At the GGA-PBEsol level, Sb substituting for P (site 3 of 3) in Ca2AgCu3P4 in P-4m2 (12.5% Sb) shows an average DOS within approximately ±0.4 eV of the Fermi level of 0.339 states/eV per atom.
According to GGA-PBEsol, GaGe2Bi in I-42d has an average DOS within approximately ±0.4 eV of the Fermi level of 0.159 states/eV per atom.
At the GGA-PBEsol level, Pb substituting for Ge in ScAlGe in I4/mmm (1 in 10) shows an average DOS within approximately ±0.4 eV of the Fermi level of 0.416 states/eV per atom.
At the optB88-vdW level, Mo2NbTaC4 in Cm shows an average DOS within approximately ±0.4 eV of the Fermi level of 0.536 states/eV per atom.
According to r²SCAN, Fe substituting for Cu in TaCo4Cu in F-43m (1 in 4) has an average DOS within approximately ±0.4 eV of the Fermi level of 0.955 states/eV per atom, a degree of spin polarisation around E_F of -52.32 %, a total spin moment per cell of 25.62 Bohr magnetons and a maximum spin magnetic moment on a single atom of 3.118 Bohr magnetons.
At the r²SCAN level, Al2Co3Cu in P4/mmm shows an average DOS within approximately ±0.4 eV of the Fermi level of 0.713 states/eV per atom, a degree of spin polarisation around E_F of -59.36 % and a maximum spin magnetic moment on a single atom of 1.164 Bohr magnetons.
At the HSE level, a neutral O interstitial defect in Rh6Hf2C in Fm-3m (36-atom cell) shows an average DOS within approximately ±0.4 eV of the Fermi level of 0.459 states/eV per atom.
At the HISS level, Al replacing Sb in Sn3Sc10Sb3 in P31m (1 in 9) shows an average DOS within approximately ±0.4 eV of the Fermi level of 0.476 states/eV per atom.
According to r²SCAN, a neutral Fe antisite on the Nb site (site 1 of 5) in FeWNb14 in P4/mmm (32-atom cell) has an average DOS within approximately ±0.4 eV of the Fermi level of 1.050 states/eV per atom.
According to GGA-PBEsol, NiFeZrSi2 in I-4m2 has an average DOS within approximately ±0.4 eV of the Fermi level of 0.639 states/eV per atom.
According to OFR2, a neutral P interstitial in Y4P3Se in I4/mmm (32-atom cell) has an average DOS within approximately ±0.4 eV of the Fermi level of 0.253 states/eV per atom.
According to HISS, Pb substituting for Ge (site 1 of 2) in Ge3Te4 in R-3m (1 in 12) has an average DOS within approximately ±0.4 eV of the Fermi level of 0.441 states/eV per atom.
According to r²SCAN, GaIrCa2O6 in C2/m has an average DOS within approximately ±0.4 eV of the Fermi level of 0.321 states/eV per atom, a degree of spin polarisation around E_F of -81.44 % and a maximum spin magnetic moment on a single atom of 1.114 Bohr magnetons.
At the HSE level, TiNb2C3 in C2/m shows an average DOS within approximately ±0.4 eV of the Fermi level of 0.268 states/eV per atom.
At the r2SCAN+SOC level, a neutral Sb vacancy (next to 2 Sn and 2 Zn) in ZnGaSnSb3 in Imm2 (30-atom cell) shows an average DOS within approximately ±0.4 eV of the Fermi level of 0.172 states/eV per atom.
At the optB88-vdW level, Co4IrTi in F-43m shows an average DOS within approximately ±0.4 eV of the Fermi level of 1.299 states/eV per atom, a degree of spin polarisation around E_F of -49.89 % and a maximum spin magnetic moment on a single atom of 1.401 Bohr magnetons.
According to GGA-PBEsol, Ca substituting for Mg (next to 2 Bi and 10 Mg) in Mg14MnBi in P-6m2 (1 in 42) has an average DOS within approximately ±0.4 eV of the Fermi level of 0.495 states/eV per atom, a degree of spin polarisation around E_F of -18.48 %, a total spin moment per cell of 10.35 Bohr magnetons and a maximum spin magnetic moment on a single atom of 3.803 Bohr magnetons.
According to GGA-PBEsol, In3Sc4Mg in Pmma has an average DOS within approximately ±0.4 eV of the Fermi level of 0.831 states/eV per atom.
At the r2SCAN+SOC level, Al7Ag5 in Pm shows an average DOS within approximately ±0.4 eV of the Fermi level of 0.277 states/eV per atom.
At the GGA-PBEsol level, a neutral C interstitial defect in Y5Ge3 in Fmmm (32-atom cell) shows an average DOS within approximately ±0.4 eV of the Fermi level of 0.860 states/eV per atom.
At the r2SCAN+SOC level, Ge substituting for In in RhCu2In in P4/mmm (1 in 8) shows an average DOS within approximately ±0.4 eV of the Fermi level of 0.269 states/eV per atom.
At the HSE level, a neutral B self-interstitial in MnW2B2 in P4/mbm (30-atom cell) (remark: not the ground state) shows an average DOS within approximately ±0.4 eV of the Fermi level of 0.259 states/eV per atom, a degree of spin polarisation around E_F of 9.63 %, a total spin moment per cell of 17.61 Bohr magnetons and a maximum spin magnetic moment on a single atom of 3.265 Bohr magnetons.
According to r²SCAN, Hf replacing La in Al3GaPd4La2 in C222 (1 in 6) (remark: doubtful: the cells may differ in a second way, such as a distortion that only some of them made, so their differences needn't come from the stated change) has an average DOS within approximately ±0.4 eV of the Fermi level of 0.633 states/eV per atom.
At the HSE level, Pt substituting for Ru in CsCl-type RuSi in Pm-3m (1 in 16) (remark: doubtful) shows an average DOS within approximately ±0.4 eV of the Fermi level of 0.176 states/eV per atom.